* CdEuPb (P6_3mc): r²SCAN Eu-site V_zz -0.14 ×10²¹ V/m², Eu-site field-gradient asymmetry parameter 0.00, magnitude of e²qQ/h at the Eu site 3.13 MHz, highest-frequency Eu NQR line 0.938 MHz, Cd-site V_zz 4.59 ×10²¹ V/m², Cd-site field-gradient asymmetry parameter 0.00
* Ba2Pt2Al (C2/c): r²SCAN Ba-site V_zz -14.3 ×10²¹ V/m², Ba-site field-gradient asymmetry parameter 0.94, magnitude of e²qQ/h at the Ba site 81.3 MHz, highest-frequency Ba NQR line 46.3 MHz, Al-site V_zz -1.42 ×10²¹ V/m², Al-site field-gradient asymmetry parameter 0.65
* Al12GaZn6 (R-3): r²SCAN Zn-site V_zz 0.60 ×10²¹ V/m², Zn-site field-gradient asymmetry parameter 0.78, magnitude of e²qQ/h at the Zn site 1.77 MHz, highest-frequency Zn NQR line 0.486 MHz, Ga-site V_zz -1.21 ×10²¹ V/m², Ga-site field-gradient asymmetry parameter 0.00
* HfRh6In5 (Cmmm): r²SCAN Hf-site V_zz -1.55 ×10²¹ V/m², Hf-site field-gradient asymmetry parameter 0.35, magnitude of e²qQ/h at the Hf site 127 MHz, highest-frequency Hf NQR line 26.8 MHz